Simulation summary

PtIrMg4Si2 (P-6m2, no. 187)
functional: DFT (PBEsol)
lowest optical phonon at the zone centre (negative if imaginary): 79.79 cm⁻¹

AlCu4Pt3 (R3m, no. 160), Au-for-Cu substitution (AuCu) (site 3 of 4), Au doping level: 6.25%
functional: DFT (r2SCAN)
density of states within about 0.4 eV of the Fermi level: 0.549 states/eV per atom

Pd5AuCu8 (Amm2)
functional: DFT (r2SCAN)
formation energy: -0.10 eV/atom

FeB-type ZrGe
functional: r2SCAN+D3(BJ)
formation energy: -0.92 eV/atom

BaN6 (010) (P2_1/m, no. 11), film 10.8 angstroms in thickness
functional: HISS
remark: doubtful: it includes the strain energy of another functional's geometry
surface energy: 0.30 J/m2

RhLaMgSi2 (I-4m2, no. 119), Ge-for-Si substitution (GeSi), 1 of 10 replaced
functional: MACE-MPA-0 (machine-learned potential)
substitution energy: 0.05 eV

MgCr5S8 (I-4m2)
functional: TM
density of states within about 0.4 eV of the Fermi level: 0.296 states/eV per atom
spin polarisation near the Fermi level: 98.03 %
largest spin moment on one atom: 3.503 μB

NbTa8 (I4/mmm)
functional: DFT (r2SCAN)
calculated band gap: 0.00 eV

InPd4Sc2Y (R-3m, no. 166), Hf-for-Y substitution (HfY), 1 of 4 replaced
functional: AM05
remark: doubtful: it includes the strain energy of another functional's geometry
substitution energy: 0.03 eV

MgRh2PdB (P2/m)
functional: HSE12s
density of states within about 0.4 eV of the Fermi level: 0.620 states/eV per atom

In2AuBaSi (100) (I4mm, no. 107), film 6.9 angstroms in thickness
functional: DFT (r2SCAN)
mean distance to the nearest neighbour: 2.819 Å
distance between the film's outermost nuclei: 5.309 Å
shortest distance between two atoms: 2.478 Å

InZn6Cu6 (C2/m, no. 12), neutral antisite Cu on the Zn sublattice (CuZn) (site 3 of 3), 26 atoms per supercell
functional: DFT (r2SCAN)
density of states within about 0.4 eV of the Fermi level: 0.235 states/eV per atom

MgBaF4, (010) surface slab, approximately 7 Å thick, with H on the outermost F sites
functional: DFT (PBEsol)
height between the outermost atoms: 5.173 Å
distance from a replaced site to the nearest atom of the rest of the film: 1.870 Å

P2S3 (Pmn2_1, no. 31), freestanding sheet, number of layers: 2
functional: HSE06+D3
electron affinity: 3.25 eV

KRbSe5 (Cm, no. 8), neutral H interstitial (H_{i}), 28-atom simulation cell, with respect to the elemental phases
functional: MACE-MPA-0 (machine-learned potential)
formation energy: -0.05 eV

CrBiF6 (R-3, no. 148), neutral antisite Bi on the Cr sublattice (BiCr), 32 atoms per supercell
functional: r2SCAN-L
net spin moment of the cell: 9 μB
largest spin moment on one atom: 2.769 μB

CrSb3S8 (R-3m, no. 166)
functional: rVV10
formation energy: -0.38 eV/atom

Mo3Tb2Si4 (010) (P2_1/c, no. 14), film 13.7 angstroms in thickness
functional: PET-OMat-S (machine-learned potential)
surface energy: 1.94 J/m2

NbZr3C2N2 (11-20) (P-6m2, no. 187), film 4.8 angstroms in thickness
functional: hybrid DFT (HSE06)
remark: doubtful: it includes the strain energy of another functional's geometry
surface energy: 3.04 J/m2

Ag2Au (Fddd, no. 70), Zn-for-Ag substitution (ZnAg) (next to 8 Ag and 4 Au), 1 of 16 replaced
functional: PET-OMAD-S (machine-learned potential)
substitution energy: -0.25 eV

GeSe, freestanding sheet
functional: DFT (r2SCAN)
remark: doubtful
electron affinity: 3.31 eV

Zn3Se2Te (10-10) (P6_3mc, no. 186), film 7.1 angstroms in thickness
functional: hybrid DFT (HSE06)
electron affinity: 3.36 eV

NiZr4Ge (I422, no. 97)
functional: DFT (r2SCAN)
lattice constant a: 6.540 Å
lattice constant c: 5.402 Å

Ga4AlP2As3 (Cm, no. 8)
functional: DFT (r2SCAN)
volume: 21.7 Å³/atom